Simulation summary

Within PBEsol, the band of the rock of CH3 bonded to N (mixed with the antisymmetric deformation of CH3 bonded to N; the highest in wavenumber of 3 such; 2 modes per cell) at the reacting site before the step O-Hf(C5H5)(NMe2)2* → O-HfH(C5H5)(NMe2)* + MeN=CH2 (earlier: HfCp(NMe2)3 binds at O-H and loses NMe2 as HNMe2) on α-cristobalite SiO$_2$(101) slab bearing 4.9 single silanols (≡Si-OH) per square nanometer of surface (lateral cell size 1.6 nm²) (remark: such values missed their lab check in r2SCAN+rVV10) is found to have an intensity-weighted centroid of the harmonic frequencies of 1233 cm⁻¹.
The band of the bend of OH bonded to two Al and Mo (mixed with the bend of OH bonded to two Al; the 4th highest in wavenumber of 4 such; one mode per cell) at the reacting site after the step O-H* + MoOCl4 → O-MoOCl3* + HCl on hydroxylated alpha-Al$_2$O$_3$ (0001) carrying 15.3 × 10¹⁴ bridging OH/cm² (lateral cell size 1.4 nm²) was studied in PBEsol (remark: such values missed their lab check in r2SCAN+rVV10; the product may have lower forms; less sure, as it couples to atoms that were held), where its harmonic frequency ω equals 794 cm⁻¹.
Within r2SCAN, scandium at the silicon position next to the hydrogen interstitial in 4H-SiC [P6$_3$mc] (4H polytype, charge -2, Cs symmetry, local vibrational mode: the 2nd highest of 3) is found to have a harmonic frequency ω of 1333 cm⁻¹, a harmonic wavenumber for a supercell of 96 lattice sites with single-k-point sampling of 1332 cm⁻¹ and a harmonic vibrational frequency of the deuterated defect (H → D) of 1004 cm⁻¹.
A vacant selenium site next to the hydrogen interstitial in 2H-WSe$_2$ (2H polytype, at the measured lattice, charge +1, C3v symmetry, local vibrational mode: the 2nd highest of 2, 2-fold degenerate) was studied in r2SCAN, where its harmonic frequency ω equals 815 cm⁻¹, its harmonic frequency from the reduced set of displacements used to compare functionals equals 821 cm⁻¹ and its harmonic vibrational frequency of the deuterated defect (H → D) equals 577 cm⁻¹.
The band of the symmetric C-H stretch of CH3 bonded to O (3 modes per cell) at the reacting site after the step N-H* + Hf(OMe)4 → N-Hf(OMe)3* + MeOH on β-Si3N4(0001) with 6.0 NH2 and 6.0 NH per nm² (1.5 nm² cell) was studied in rev-vdW-DF2 (remark: such values missed their lab check in r2SCAN+rVV10; the product may have lower forms), where its intensity-weighted centroid of the harmonic frequencies equals 2846 cm⁻¹.
Within rev-vdW-DF2, the band of the Ge-H stretch of GeH bonded to Ge and two Si (one mode per cell) at the reacting site after the step SiH4(g) → SiH3* + H* (at the two atoms of one dimer (bare Ge and bare Ge)) on otherwise H-covered Si(001)-2×1 (2.4 nm² cell) (remark: the product may have lower forms) is found to have a harmonic frequency ω of 1974 cm⁻¹.
Carbon at the oxygen position next to silicon at the hafnium position in monoclinic HfO$_2$ [P2$_1$/c] (charge +4, at a 3-fold site of O, C1 symmetry, local vibrational mode: the 3rd highest of 3) was studied in HSE06 at r²SCAN's lattice (remark: its lab check passed, but had no case like this; may lie within the host's longitudinal optical band), where its harmonic frequency ω equals 878 cm⁻¹.
gaseous SiFBr2 (name: dibromofluorosilyl radical) was studied in ωB97X-D3(BJ), where its ω$_{harm}$ (mode 1 of 6, numbered by increasing wavenumber) equals 111 cm⁻¹, its ω$_{harm}$ (mode 2 of 6, numbered by increasing wavenumber) equals 200 cm⁻¹, its ω$_{harm}$ (mode 3 of 6, numbered by increasing wavenumber) equals 241 cm⁻¹, its ω$_{harm}$ (mode 4 of 6, numbered by increasing wavenumber) equals 408 cm⁻¹, its ω$_{harm}$ (mode 5 of 6, numbered by increasing wavenumber) equals 503 cm⁻¹ and its ω$_{harm}$ (mode 6 of 6, numbered by increasing wavenumber) equals 896 cm⁻¹.